| crystal | system | method | remark | charge transition level ε(0/-1) relative to the VBM at -2% biaxial strain in the (001) plane, most favorable defect orientation [eV] |
|---|---|---|---|---|
| Ge | Sn_Ge-N_Ge associate, in its lowest form at each charge | HSE | it may have changed its form | 0.199 |